Calculated properties

Task: estimate the r²SCAN result for a Sr-on-Ca substitution (SrCa) in CaAl3Ge (P1) (sublattice concentration 1/5).
Answer: mean density of states in a window of roughly ±0.4 eV centred on EF 0.395 states/eV per atom